Zn3STe2 (space group P3m1); Stillinger-Weber (force field) (remark: without LO-TO splitting); highest zone-center phonon frequency 409 cm⁻¹
MgSr2Ba (space group P4/mmm); HSE06 hybrid DFT (remark: without LO-TO splitting); highest zone-center phonon frequency 155 cm⁻¹
CrInO2 (space group R-3m); HSE06 hybrid DFT (remark: without LO-TO splitting); highest zone-center phonon frequency 633 cm⁻¹
TlSe-type GaInTe2, +2% (110) biaxial strain; PET-MAD-S 1.6 (machine-learned potential) (remark: without LO-TO splitting); highest zone-center phonon frequency 226 cm⁻¹
AuFe4Ti (space group F-43m); EAM (force field) (remark: without LO-TO splitting); highest zone-center phonon frequency 427 cm⁻¹
Ga3AlAsSb3 (space group P3m1); DFT (PBEsol) (remark: without LO-TO splitting); highest zone-center phonon frequency 324 cm⁻¹
MnSiO3 (space group R-3), -0.8% (0001) biaxial strain; DFT (PBEsol) (remark: without LO-TO splitting); highest zone-center phonon frequency 769 cm⁻¹
W2ZrS5Se (space group Cm), +2.25% (001) biaxial strain; optPBE-vdW (remark: without LO-TO splitting); highest zone-center phonon frequency 402 cm⁻¹
Pd2VCd (space group P4/mmm); HSE06 hybrid DFT (remark: without LO-TO splitting); highest zone-center phonon frequency 278 cm⁻¹
NbTa3As4O4 (space group P1); MACE-MPA-0 (machine-learned potential) (remark: without LO-TO splitting); highest zone-center phonon frequency 516 cm⁻¹
Be5STe4 (space group R3m), +1% (10-10) biaxial strain; r2SCAN meta-GGA (remark: without LO-TO splitting); highest zone-center phonon frequency 573 cm⁻¹
Ti2N2O (space group I4/mmm), at the lattice parameters of Zr2N2O; DFT (PBEsol) (remark: without LO-TO splitting); highest zone-center phonon frequency 471 cm⁻¹